Computed values

Crystal; System; Theory; Remark; Result
the aqueous cleavage of the Si-N bond of Si(NH2)2F-NHSiH3 (a cluster model of silicon nitride) by HF; 1 further explicit water, etchant at 1 mol/L, associative path; LC-ωPBE-D3(BJ)/SMD//B3LYP-D4; "this method missed its lab check; the change with temperature is unreliable; probably overstates the barrier, as another protonated group would leave first; ωB97M-V's Si-N barriers are far below those from measured etch rates"; log10 of the Eyring rate constant per bond (s⁻¹) at 80 °C and 1 M etchant 0.9
aqueous oxidation of the Si-Si bond of Si(SiH3)2(OH)-SiH3 (a cluster model of silicon) by peracetic acid with HF; stepwise oxidation mechanism, with 3 additional explicit waters, etchant as a preformed complex at 1 M; ωB97M-V/C-PCM//B3LYP-D4; "this method missed its lab check; the change with temperature is unreliable"; decadic logarithm of the Eyring–Polanyi rate per bond in s⁻¹ at 80 °C with the pre-formed etchant complex at 1 mol dm⁻³ -3.8
Si–O bond scission in SiF3-OSiF3, a molecular model of SiO2, via acidic hydrolysis with H3O⁺ in water; plus 3 explicit H2O, etchant conc. 1 M, proceeding associatively; PBE0-D3(BJ)/SMD//B3LYP-D4; "this method missed its lab check; the change with temperature is unreliable; probably too high, as the hydronium must stay beside the bond"; "log10 of the Eyring rate constant per bond (s⁻¹) at 80 °C and 1 M etchant 1.4; log10 of the Eyring rate constant per bond (s⁻¹) at 160 °C and 1 M etchant 1.5"
the aqueous cleavage of the Ge-F bond of [GeF4-F]⁻ by acid hydrolysis with H3O⁺; 3 further explicit waters, etchant at 1 mol/L, associative path; PBE0-D3(BJ)/SMD//B3LYP-D4; "this method missed its lab check; the change with temperature is unreliable"; "log10 of the Eyring rate constant per bond (s⁻¹) at 80 °C and 1 M etchant 2.8; log10 of the Eyring rate constant per bond (s⁻¹) at 160 °C and 1 M etchant 2.8"
HF2⁻-induced splitting of Si(CH3)(NH2)2-NHSiH3 (SiCN model cluster) at its Si–N bond under aqueous conditions; plus 3 explicit H2O, etchant conc. 1 M, proceeding associatively; ωB97M-V/C-PCM//B3LYP-D4; "this method missed its lab check; the change with temperature is unreliable; probably overstates the barrier, as another protonated group would leave first; ωB97M-V's Si-N barriers are far below those from measured etch rates"; log10 of the Eyring rate constant per bond (s⁻¹) at 80 °C and 1 M etchant 1.8
Ge–O bond cleavage in Ge(GeH3)3–OH (germanium cluster model) by HCl in aqueous solution; extra explicit H2O: 3, etchant: 1 mol/L, preassociated, pathway: direct, no adduct; LC-ωPBE-D3(BJ)/SMD//B3LYP-D4; "this method missed its lab check; the change with temperature is unreliable"; decadic logarithm of the Eyring–Polanyi rate per bond in s⁻¹ at 80 °C with the pre-formed etchant complex at 1 mol dm⁻³ 7.8
breaking of the Si–N bond by aqueous HF in a Si(OSiH3)2(NH2)-NHSiH3 cluster representing silicon oxynitride; plus 3 explicit H2O, etchant conc. 1 M, proceeding associatively; PBE0-D3(BJ)/SMD//B3LYP-D4; "this method missed its lab check; the change with temperature is unreliable; probably overstates the barrier, as another protonated group would leave first; ωB97M-V's Si-N barriers are far below those from measured etch rates"; log10 of the Eyring rate constant per bond (s⁻¹) at 80 °C and 1 M etchant 5.6
aqueous cleavage of the Si-O bond of Si(OH)3-OH by HF2⁻ with NH4⁺; 1 M pre-complexed etchant, +3 explicit H2O, associative route; LC-ωPBE-D3(BJ)/SMD//B3LYP-D4; "this method missed its lab check; the change with temperature is unreliable"; decadic logarithm of the Eyring–Polanyi rate per bond in s⁻¹ at 80 °C with the pre-formed etchant complex at 1 mol dm⁻³ 3.8